Computed values

Within r2SCAN meta-GGA, monoclinic CuGaSi2As4 (Pc) is found to have a hole mass in the lightest direction of 0.45 mₑ, a hole mass in the heaviest direction of 0.88 mₑ, a density-of-states mass of the holes of 0.75 mₑ, a holes' distance to the next band at their edge of 0.02 eV, a holes' least distance to the next band, among the states near their edge of 0.00 eV and a distance from the holes' edge to the other spin's of 0.00 eV.
Within r²SCAN+D4, alpha-hafnium nitride iodide is found to have a hole mass in the lightest direction of 0.18 mₑ, a hole mass in the heaviest direction of 1.78 mₑ, a holes' distance to the next band at their edge of 0.25 eV and a mean hole mass within the layers of 0.32 mₑ.
3R-ZrCl2 (R3m) was studied in a calculation of effective masses (r²SCAN on HSE06+D3's structure, without spin-orbit coupling), where its hole mass in the lightest direction equals 0.45 mₑ, its density-of-states mass of the holes equals 3.30 mₑ, its holes' distance to the next band at their edge equals 3.00 eV and its holes' least distance to the next band, among the states near their edge equals 3.00 eV.
Within a calculation of effective masses (r²SCAN on HSE06's structure, without spin-orbit coupling), orthorhombic PbGa2O4 (Ama2) is found to have a hole mass in the lightest direction of 1.33 mₑ, a hole mass in the heaviest direction of 20.78 mₑ, a holes' distance to the next band at their edge of 0.50 eV, an electrons' least distance to the next band, among the states near their edge of 0.43 eV and a holes' least distance to the next band, among the states near their edge of 0.21 eV.
Within r²SCAN+D4, monoclinic WMoO6 (Pm) is found to have a hole mass in the lightest direction of 1.01 mₑ, a holes' distance to the next band at their edge of 0.02 eV and a mean electron mass within the layers of 0.61 mₑ.
Within a calculation of effective masses (r²SCAN on HSE06+D3's structure, without spin-orbit coupling), rhombohedral C2H (R-3m) is found to have a hole mass in the lightest direction of 0.48 mₑ, a holes' distance to the next band at their edge of 0.00 eV, an electrons' least distance to the next band, among the states near their edge of 4.04 eV and a holes' least distance to the next band, among the states near their edge of 0.00 eV.
Within a calculation of effective masses (r²SCAN on HSE06's structure, without spin-orbit coupling), tetragonal LiBeAs (P4/nmm) is found to have a hole mass in the lightest direction of 0.25 mₑ, a hole mass in the heaviest direction of 0.81 mₑ, a holes' distance to the next band at their edge of 0.71 eV, an electrons' least distance to the next band, among the states near their edge of 1.04 eV, a holes' least distance to the next band, among the states near their edge of 0.00 eV and a mean mass of the heavier carrier in r2SCAN of 0.33 mₑ.
Within a calculation of effective masses (r²SCAN on HSE06's structure, without spin-orbit coupling), monoclinic sodium metathioantimonite (Pc) is found to have a hole mass in the lightest direction of 0.55 mₑ, a hole mass in the heaviest direction of 2.20 mₑ, a holes' distance to the next band at their edge of 0.26 eV, an electrons' least distance to the next band, among the states near their edge of 0.07 eV, a holes' least distance to the next band, among the states near their edge of 0.17 eV and a mean mass of the heavier carrier in r2SCAN of 0.86 mₑ.